{"compound": "Ti substituting for Si at the coincidence interface of C54 TiSi2(001) with N-terminated wurtzite AlN(000-1)", "system": "one antisite atom per 0.79 nm², matched at 4:9 surface cells, rotated by 0.1°, AlN strained by 2.5% and 1.9%, with a the shortest axis and c the longest", "method": "r2SCAN", "remark": "this method missed its lab check; an idealized interface, with no sites tried inside the AlN; the conductor would break within itself first; the fracture surfaces are metastable", "Rice–Wang ΔW_sep per antisite atom, antisite on the TiSi₂ fracture surface (negative = embrittling) [eV]": 0.46, "ΔW_sep/A, antisite atom on the TiSi₂ fracture surface [J/m^2]": 0.09}